Calculations on Hf2Sn2PtSe10 [Cm] with HSE06 yield a computed band gap Eg of 1.34 eV. With HSE06, we obtain for NbPt2Pd6 [C2/m] a computed band gap Eg of 0.00 eV. Calculations on the (100) surface of Ga3NP2 [I-4m2] (5.5 Å film) with PBEsol+D3(BJ) (remark: doubtful: the gap is so narrow that the bands may be crossed or inverted) yield a computed band gap Eg of 0.09 eV. Calculations on Ti4CN3 [P2/c] with HSEsol yield a computed band gap Eg of 0.00 eV. With HSE06, we obtain for CdHgS2 [Pna21] a computed band gap Eg of 1.29 eV. With r2SCAN, we obtain for the (101) surface of TiAu4 [I4/m] (16.9 Å film) a computed band gap Eg of 0.00 eV. With HSE06, we obtain for the La2ScTiO6(010) surface [P21/c] (film 8.5 angstroms in thickness) a computed band gap Eg of 1.99 eV. Calculations on the (110) surface of Cd2SeTe [I-42d] (6.7 Å film) with HSEsol yield a computed band gap Eg of 2.18 eV. Calculations on the (010) facet of calcium monoaluminate (CaAl2O4) [P21/m] (film 7.5 angstroms in thickness) with HSEsol yield a computed band gap Eg of 5.37 eV. Calculations on the (10-10) surface of LaVN2 [P3121] (16.0 Å film) with HSE12s yield a computed band gap Eg of 0.00 eV. Calculations on a (110) film of Ca3SnSe4 (about 12 Å thick ({100} on the underlying cubic axes), with Zn for the outermost Ca) with HISS (remark: doubtful: the k-points may have missed a band edge, or a crossing of bands) yield a computed band gap Eg of 0.71 eV. With HISS+SOC, we obtain for the La3Al4Ge2(010) surface [C2/m] (film 6.5 angstroms in thickness) a computed band gap Eg of 0.00 eV.